DFT results

CaC2N2Se2 in C2/c / optB88-vdW (remark: doubtful: it includes the strain energy of another functional's geometry) / E_form: -0.4 eV atom⁻¹
lanthanum platinum arsenide (LaPtAs) in P6_3/mmc, no. 194 / r²SCAN+SOC / E_form: -1.5 eV atom⁻¹
Hf3ZrV2N6 in P-6m2 / rVV10 / E_form: -1.4 eV atom⁻¹
Y-Pd-Zn compound YPd6Zn in P4/mmm, no. 123 / DFT (r2SCAN) / E_form: -0.6 eV atom⁻¹
K-Sr-Pd-Ag compound KSrPdAg in Amm2, no. 38 / SevenNet-l3i5 (machine-learned potential) / E_form: -0.2 eV atom⁻¹
CdLaLuSiO6 in R3 / DFT (r2SCAN) / E_form: -3.0 eV atom⁻¹
Ta-Os-In compound TaOs2In in Fm-3m, no. 225 / DFT (r2SCAN) / E_form: -0.1 eV atom⁻¹
zirconium titanium copper nitride (ZrTi2CuN) in P4/mmm, no. 123 / DFT (LDA) / E_form: -1.0 eV atom⁻¹
Pd-Au-Al compound Pd2AuAl in P4/mmm, no. 123 / MS-B86bl / E_form: -0.7 eV atom⁻¹
Mg2GeSiN4 in I-4, no. 82 / LDA+SOC (remark: doubtful: it includes the strain energy of another functional's geometry) / E_form: -1.2 eV atom⁻¹
barium thallium selenide (BaTl2Se4) in Cccm, no. 66 / r²SCAN+D3(BJ) (remark: doubtful: it includes the strain energy of another functional's geometry) / E_form: -0.9 eV atom⁻¹
lutetium yttrium tantalum oxide (LuYTa2O8) in P2, no. 3 / DFT (r2SCAN) / E_form: -3.5 eV atom⁻¹
Ca-Cu-Bi compound CaCu4Bi2 in R-3m, no. 166 / MACE-MPA-0 (machine-learned potential) / E_form: -0.1 eV atom⁻¹
HfTi2N in Cmmm / hybrid DFT (HSE06) (remark: doubtful: it includes the strain energy of another functional's geometry) / E_form: -1.1 eV atom⁻¹
TaTiB4 in Pmma, 2 + 2 superlattice / DFT (PBEsol) / E_form: -1.0 eV atom⁻¹
Ca-Pd-Sn compound Ca2Pd2Sn in Immm, no. 71 / hybrid DFT (HSE06) / E_form: -0.9 eV atom⁻¹
ordered ZnS0.75Se0.25 in I4/mmm, no. 139 / DFT (r2SCAN) / E_form: -0.6 eV atom⁻¹
ordered MoS1.25Se0.75 in Cm, no. 8 / rVV10 / E_form: -0.8 eV atom⁻¹
Na2HPS4 in P1, no. 1 / DFT (LDA) (remark: doubtful: it includes the strain energy of another functional's geometry) / E_form: -0.7 eV atom⁻¹
barium cadmium sulfide (BaCdS2) in R-3m, no. 166 / rMS-RPBEl / E_form: -1.2 eV atom⁻¹
Ga4AlP2BiSb2 in Cm, no. 8 / rev-vdW-DF2 (remark: doubtful: it includes the strain energy of another functional's geometry) / E_form: -0.2 eV atom⁻¹
Ca2CuSi in Fm-3m / hybrid DFT (HSE06) / E_form: -0.2 eV atom⁻¹
HfZr3C4 in I4/mmm / PET-OMAD-S (machine-learned potential) / E_form: -1.0 eV atom⁻¹
YAg2Al3 in P6/mmm / TPSS / E_form: -0.3 eV atom⁻¹